At the r²SCAN level, solute S at the Σ11 (332) [1-10] symmetric tilt boundary of a bcc Mo bicrystal (interstitial impurity, 4.3 impurity atoms per nm²) shows a minimum S-Mo distance of 2.28 Å, a S solute Bader net charge of -1.15 e and a normal expansion relative to the clean grain boundary of 0.37 Å.
According to transition-state theory on r2SCAN+rVV10, the reaction [C3H8N]* + HfCp(NMe2)3 → NMe2* + [C3H8N]Hf(C5H5)(NMe2)2* (HfCp(NMe2)3 = (cyclopentadienyl)tris(dimethylamido)hafnium) at a full inhibitor layer of trimethylamine (bound by NMe3 → C3H8N* + ½ H2; 3.4 per nm²) on pristine W(110) (cell footprint 1.48 nm², gas pressure set to 10 Pa) (remark: not checked against measurements; from a constrained structure, not a true saddle; with estimated vibrations) has a log10(ν / s⁻¹) of the reaction out of the adsorbed state at 250 °C of 8.2 and a log10 of the rate constant from the adsorbed state in s⁻¹ at 250 °C of -22.2.
According to r2SCAN on HSE06 geometries, the V<sub>Si</sub>-N<sub>C</sub> complex in 4H-CSi (#186) (4H polytype, charge -1, spin 1, on the hexagonal site of C and the quasi-cubic site of Si, about Cs symmetry, nucleus: C with 4 Si at 1.87 to 1.90 Å, 2.95 Å from the atom with the most spin, mean of 2 alike) (remark: in a test radical the isotropic part was over 25% off the all-electron value) has a ¹³C Fermi contact term a of 8.18 MHz and a dipolar part of the ¹³C hyperfine interaction, (A∥ − A<sub>iso</sub>)/2 of 2.81 MHz.
According to r2SCAN on HSE06 geometries, a vacancy of O next to a vacancy of O in HfO2 (Pca21) (charge -1, spin 1/2, on the O site with 4 Hf at a mean 2.18 Å and the O site with 4 Hf at a mean 2.18 Å, about C1 symmetry, nucleus: Hf with 6 O at 2.04 to 2.23 Å, 3.84 Å from the atom with the most spin) (remark: this charge is never the stable one; the electron may be partly the host's own) has an integrated spin magnetization in the atom's Voronoi volume of 0.124 electrons.
At the ωB97M(2)//PBE0-D3(BJ) level, the gas-phase reaction [Ga(NEt2)3]2 → 2 Ga(NEt2)3 (remark: not checked against measurements) shows a dissociation enthalpy ΔH at 298 K of 153.7 kJ mol⁻¹.
At the transition-state theory on optB88-vdW//r2SCAN+rVV10 level, HfCl4 adsorbed on a full inhibitor layer of aniline (bound by aniline + OH* → C6H6N* + H2O; 3.6 per nm²), less one molecule per cell, on wurtzite CoO(0001) with 5.7 bridging OH per nm² (a model of cobalt's native oxide) (1.40 nm² cell) (remark: not checked against measurements; this method nearly closes the oxide's gap; with estimated vibrations) shows an activation energy for molecular desorption from the Arrhenius equation at 250 °C of 2.59 eV, a log10(k<sub>des</sub>/s⁻¹) for molecular desorption at 150 °C of -12.9, a log10(k<sub>des</sub>/s⁻¹) for molecular desorption at 250 °C of -7.0 and a log10(k<sub>des</sub>/s⁻¹) for molecular desorption at 350 °C of -3.0.
At the r2SCAN+rVV10 level, a full inhibitor layer of dichlorodimethylsilane (bound by SiMe2Cl2 + H* → SiC2H6Cl* + HCl) on amorphous Si3N4 with 4.3 NH2 and 4.3 NH per nm² (1.16 nm² cell, 2.6 molecules per nm²) (remark: this method missed its lab check on layers' densities and losses; one patch of a glass that a learned potential made; the slab has a lower form) shows a mean ΔE<sub>r</sub> per molecule of 0.02 eV and a reaction energy for re-adsorption of the most weakly bound molecule of 0.20 eV.
According to r2SCAN with HSE06 band edges, As<sub>Ca</sub> in CaF<sub>2</sub> (#225) (under the most favourable growth conditions for the dopant, Δμ_As = 0 eV and Δμ_Ca = -6.66 eV relative to the elemental phases) (remark: not checked against measurements) has a defect formation energy ΔH<sub>D</sub>,q (q = +2, E<sub>F</sub> = E<sub>V</sub>) of -4.29 eV, a defect formation energy ΔH<sub>D</sub>,q (q = +1, E<sub>F</sub> = E<sub>V</sub>) of -2.89 eV, a defect formation energy ΔH<sub>D</sub>,q (q = 0, E<sub>F</sub> = E<sub>V</sub>) of 2.92 eV, a defect formation energy ΔH<sub>D</sub>,q (q = -1, E<sub>F</sub> = E<sub>V</sub>) of 9.22 eV, a defect formation energy ΔH<sub>D</sub>,q (q = -2, E<sub>F</sub> = E<sub>V</sub>) of 16.43 eV and a formation energy (E<sub>F</sub> = E<sub>g</sub>/2) of 1.83 eV.